{"formula": "Si dangling bond (backed by three N) near the interface of SiO2 on Si3N4", "case": "2.0 Å into the amorphous Si3N4 from interface 1", "xc": "r²SCAN", "remark": "one site in one model; the same calculation in HSE06 missed its lab check", "effective electron correlation energy, U_eff, of the defect in charge state 0 [eV]": 1.79}
{"formula": "hexagonal MoP", "sg": "P-6m2", "case": "freestanding 1.78 nm thick membrane with (11-20) surface orientation, made, 11 atomic layers, 300 K, current along [0001]", "xc": "PBEsol + non-self-consistent spin-orbit coupling on rescaled r2SCAN geometries", "remark": "not checked against measurements; functionals differ widely on its moments", "width-normalized ballistic conductance [G₀/nm]": 11.4, "G_ballistic/A [×10¹⁵ S/m²]": 0.500, "ballistic conductance per area normalized to the bulk value": 0.660, "conductivity ratio σ/σ_bulk assuming equal, constant relaxation times": 0.283}
{"formula": "the gas-phase dissociative electron attachment e⁻ + AlMe3(SMe2) → AlMe2(SMe2)⁻ + CH3", "xc": "PBE0-D3(BJ)//ωB97X-D3(BJ)", "remark": "not checked against measurements; a ground state's spin is unsure", "0 K thermochemical threshold energy [eV]": 3.16}
{"formula": "adsorbed CH3C(CH2)OH on Mo(110)", "xc": "optB88-vdW//rev-vdW-DF2", "remark": "the same calculation in rev-vdW-DF2 missed its lab check", "E_ads (negative if bound) [eV]": -1.82, "formation energy referenced to gas-phase CH4, H2O and H2 [eV]": 1.49}
{"formula": "beta-Si3N4", "sg": "P6_3/m", "case": "carbon substitutional on silicon, charge -3, spin 1/2, about C1 symmetry, nucleus: Si with 4 N at 1.72 to 1.77 Å, 2.92 Å from the atom with the most spin", "xc": "PBEsol on HSE06 geometries", "remark": "this charge is never the stable one; the isotropic part lacks core polarization", "isotropic hyperfine constant a(²⁹Si) [MHz]": -26.8, "axial component b of the ²⁹Si hyperfine tensor (A∥ = a + 2b) [MHz]": -2.50}
{"formula": "amorphous oxide of In and Zn in the atomic ratio 1:2", "case": "In atom (bonded to 5 O; to 6 O without the defect; 2.35 Å from the defect) at an O vacancy (charge +2; the missing O was bonded to 3 In and 1 Zn; nearest metals In at 2.3 Å, Zn at 2.5 Å, In at 2.7 Å, In at 3.2 Å and In at 3.3 Å)", "xc": "r²SCAN", "remark": "such values missed their lab check, which had only other elements; a learned potential made the glass", "¹¹⁵In nuclear quadrupole coupling constant (C_Q) [MHz]": -253, "electric field gradient asymmetry parameter": 0.53}
{"formula": "orthorhombic LuSi", "sg": "Cmcm", "case": "Si lattice sites left vacant at random, 6.2 per 100 lattice sites, or 12% of the Si sites", "xc": "GGA-PBEsol", "density of states at the Fermi level [states/(eV atom)]": 0.59}
{"formula": "reaction chain-C6* → CCCCC* + C* on Ni/Si-terminated NiSi(111)", "case": "chain-C6: a chain of bare carbon atoms", "xc": "r2SCAN+rVV10//rev-vdW-DF2", "remark": "the same calculation in rev-vdW-DF2 missed its lab check; the surface itself rearranges", "transition-state energy relative to the adsorbed reactant [eV]": 2.27}